Crystal; Space group; Theory; Remark; Surface energy [J/m²]
MgGa2SiAs4(001); I-42m, no. 121; r2SCAN; -; 0.86
β-HgB4O7(111); -; r2SCAN; may be polar; 1.04
HgNbO3(110); Pm-3m, no. 221; r2SCAN; perhaps lowered by a distortion; 0.27
Fe5AlB4(010); Pmmm, no. 47; r2SCAN; -; 2.28
Ag2S(201); P2_12_12_1, no. 19; r2SCAN; -; 0.41
TlLaO2(0001); R-3m, no. 166; r2SCAN; -; 0.13
ScWC2(111); Pnma, no. 62; r2SCAN; -; 2.27
Ta2CdC(0001); P-3m1, no. 164; r2SCAN; -; 0.73